DFT results

Q: What does r2SCAN+SOC give for Sr at the W position (Sr_W) in monoclinic tungsten phosphide (WP2) (C2/m) (1 in 12)?
A: The substitution energy is 3.06 eV.

Task: estimate the PBEsol result for a (100)-oriented surface of tetragonal silver zinc gallium oxide (AgZn2GaO4) (I-42m) (12.0 Å film).
Answer: surface energy 1.21 J/m²

Q: What does HSE06 give for monoclinic Bi2SSc6Se11 (Pm) (remark: doubtful: it includes the strain energy of another functional's geometry)?
A: The energy of mixing from Sc3BiS6 and Sc3BiSe6 in the P21/m structure is -3.352 meV/atom.

Task: estimate the WC result for a (11-20)-oriented surface of rhombohedral magnesium sulfide (MgS2) (R-3m) (9.8 Å film).
Answer: ionization energy 4.96 eV

Q: What does HSE06 give for Zn at the Pd position (Zn_Pd) in orthorhombic titanium palladium silicide (TiPdSi) (Pnma) (1 in 16)?
A: The theoretical gap between filled and empty levels is 0.000 eV.

Task: estimate the PET-OMat-S (machine-learned potential) result for As at the Se position (As_Se) in cubic beryllium zinc selenide (BeZn3Se4) (P-43m) (1 in 16).
Answer: substitution energy 1.61 eV

Task: estimate the optB88-vdW result for a sheet of HfPt2S6 (R-3) (1 layer).
Answer: ionization energy 6.37 eV

Task: estimate the SevenNet-l3i5 (machine-learned potential) result for Br at the Cl position (Br_Cl) in monoclinic Cl2H8N4Zn (C2/m) (1 in 6).
Answer: substitution energy 0.32 eV

Q: What does r²SCAN give for ScAg5 (Amm2)?
A: The lattice constant a is 4.845 Å, the lattice constant b is 8.757 Å, the lattice constant c is 5.058 Å, the density is 9.041 g/cm³, the mean distance to the nearest neighbour is 2.912 Å and the mean distance from Sc to its 12 nearest neighbours is 2.940 Å.

Q: What does r²SCAN give for neutral interstitial Cu (Cu_i) in tetragonal rubidium magnesium antimonide (RbMg4Sb3) (P4/mmm) (32-atom cell, from the pure elements)?
A: The formation energy is 1.67 eV.

Q: What does r²SCAN give for a (101)-oriented surface of tetragonal niobium cobalt arsenide (Nb4CoAs) (P4/mcc) (5.9 Å film)?
A: The mean distance to the nearest neighbour is 2.493 Å, the distance between the film's outermost nuclei is 4.776 Å and the shortest distance between two atoms is 2.323 Å.

Task: estimate the HSE06+D3(BJ) result for a neutral Cl vacancy (V_Cl) in trigonal lanthanum lead chloride (La2PbCl2) (P-3m1) (30-atom cell) (remark: doubtful: the moment doesn't fit the electron count, so bands are partly filled on this k-mesh).
Answer: theoretical widest gap near the Fermi level 0.432 eV, theoretical gap between filled and empty levels 0.000 eV, net spin moment of the cell 0.500 μB and largest spin moment on one atom 0.029 μB

Q: What does HSE06 give for orthorhombic B7N4P3 (Imm2)?
A: The theoretical widest gap near the Fermi level is 1.558 eV and the theoretical gap between filled and empty levels is 1.558 eV.

Task: estimate the r2SCAN+rVV10 result for trigonal Br6CdSbTl (P312).
Answer: electron effective mass 0.96 electron masses

Q: What does r²SCAN give for a neutral Ni antisite on the Au site (Ni_Au) in cubic intermetallic ScNi4Au (F-43m) (24-atom cell)?
A: The density of states within about 0.4 eV of the Fermi level is 0.969 states/eV per atom, the spin polarisation near the Fermi level is -47.86 %, the net spin moment of the cell is 6.255 μB and the largest spin moment on one atom is 0.910 μB.

Q: What does PBEsol give for the tetragonal intermetallic MgHf2Ni2(100) surface (P4/mbm) (10.8 Å film)?
A: The work function is 3.88 eV.

Task: estimate the HSE06 result for tetragonal strontium tin phosphide (Sr4SnP) (P4/mmm).
Answer: density of states within about 0.4 eV of the Fermi level 0.354 states/eV per atom

Q: What does PBE0 give for monoclinic F6MgO2V2 (C2) (remark: doubtful)?
A: The theoretical widest gap near the Fermi level is 3.926 eV.

Task: estimate the r2SCAN+D3(BJ)-ATM result for the tetragonal intermetallic CaAu2In2(100) surface (I4/mmm) (8.6 Å film).
Answer: surface energy 0.87 J/m²

Task: estimate the optB86b-vdW result for a neutral Al vacancy (V_Al) (site 4 of 5) in monoclinic intermetallic NiAg4Al5 (Pm) (40-atom cell, from the pure elements) (remark: doubtful: it includes the strain energy of another functional's geometry).
Answer: formation energy 0.50 eV

Task: estimate the N12 result for a (110) slab of intermetallic Pd2Au8Ag (about 8 Å thick (on the ordered crystal's own axes)).
Answer: work function 4.71 eV

Q: What does r²SCAN give for the (001) surface of Pb2PdCl6 (P21/c) (16.1 Å film)?
A: The electron affinity is 4.80 eV.

Q: What does PET-OMat-S (machine-learned potential) give for orthorhombic intermetallic Sr4Ag (Fdd2)?
A: The bulk modulus is 14 GPa.

Task: estimate the PBEsol result for a (111) slab of intermetallic Y2FeGa6 (about 15 Å thick (on the ordered crystal's own axes), with Al for the outermost Ga).
Answer: magnetic moment 0.21 μB per atom